Calculations on the NaCl-type SrS (001) surface (12.0 Å thick film) with DFT (PBEsol) yield a computed band gap of 2.34 eV. As measured, bulk SrS (Fm-3m) has a band gap of 4.1 eV (298 K).

Calculations on a neutral W vacancy (8-fold site) in W5Ge3 (P63/mcm) (32-atom cell) with DFT (PBEsol) yield an average outward displacement of the defect's nearest neighbors of -0.158 angstrom and a greatest distance moved by any host atom of 0.193 angstrom.